Simulation summary

[SevenNet-0 (machine-learned potential)] CrAlSe3 (Cmc21) (remark: doubtful: it includes the strain energy of another functional's geometry): formation energy = -0.70 eV/atom
[BEEF-vdW] SiBiTe3 (P-31m): formation energy = -0.19 eV/atom